DFT results

| Crystal | Space group | System | Functional | Remark | Result |
|---|---|---|---|---|---|
| Rb3LiAg2Bi2 | Pm | - | MACE-MPA-0 (machine-learned potential) | doubtful: it relaxed to a cell whose proportions differ from the given one's by over 8% | mean atomic volume 37.3 Å3/atom |
| LaNiSiN | P4/nmm | C_N, sublattice concentration 1/8 | PBEsol+DMFT | - | largest long-lived d-shell local moment in the paramagnetic state 0.066 μ_B; maximum short-time (τ = 0) d-shell moment 0.991 μ_B |
| TlCO2H | Pnna | (0 0 1) slab, 5.8 Å thick layer | WC | - | ionisation energy 6.32 eV |
| MnSi2 | I4/mmm | (0 0 1) slab, 11.0 Å thick layer | HISS | - | density of electronic states g(E) within roughly 0.2 eV on either side of the Fermi level 0.175 states/eV per atom; spin polarisation of the electronic states near the Fermi level -23.27 %; largest single-site spin moment (m_max) 3.006 μ_B |